Simulation summary

Crystal	System	Theory	Remark	Binding energy of the two layers [J/m²]
Te<sub>2</sub>Se	sheet, 2L, parallel orientation, Te eclipsing Te	rVV10	doubtful: a label or description may not fit the structure that was computed	0.450